DFT (r2SCAN) run on hexagonal Ba2Au6Si3 in P-62m finished: number of 5p electrons per barium atom in filled states = 6.0, EF-referenced center of mass of the occupied Ba 5p partial DOS = -13.38 eV, number of 5d electrons per gold atom in filled states = 9.7, EF-referenced center of mass of the occupied Au 5d partial DOS = -4.79 eV, number of 3p electrons per silicon atom in filled states = 3.3, EF-referenced center of mass of the occupied Si 3p partial DOS = -3.26 eV
DFT (r2SCAN) run on orthorhombic Sr3Al2SnSi in Imm2 finished: abs. cross section per particle volume (small sphere in water, 400–700 nm) = 12 μm²/μm³, abs. cross section per particle volume (small sphere in water, 700–1350 nm) = 4.0 μm²/μm³